Calculated properties

A neutral P vacancy defect in MgVPBr (P4/mmm, #123) (32-atom host supercell) was studied in DFT (PBE), where its average outward movement of the atoms coordinating the defect site equals 0.311 Å and its maximum atomic displacement in the host lattice equals 0.490 Å.